First-principles data

According to r2SCAN molecular dynamics, the Sb PKA in Sb<sub>2</sub>Te<sub>3</sub> (antimony tritelluride) (tetradymite structure, 6-fold coordinated by Te, 140-atom supercell at 0 K, r2SCAN+rVV10 lattice constants, recoil ~3° from [11-20] and 43° from a bond direction, impact parameter 0.2 Å with the Sb atom 4.3 Å ahead) (remark: not checked against measurements) has a threshold displacement energy for any permanent damage of 7.24 eV.